Calculated properties

Crystal & Symmetry & Case & Method & Result \\
\hline
AgCu₂ & Cmcm & +3% shear, axes [100] and [010] & hybrid DFT (HSE06) & calculated VBM–CBM gap 0.00 eV \\
SeOH2 & Pca21 & at 6 GPa & DFT-LDA & calculated direct gap Eg,dir 1.754 eV \\